DFT results

Formula & Symmetry & Method & Electron effective mass [electron masses] \\
\hline
Al$_2$O$_6$SrTi & No. 155 & LAK & 1.29 \\
Ga2AlPAs2 & I-4m2 & DFT-PBEsol & 0.08 \\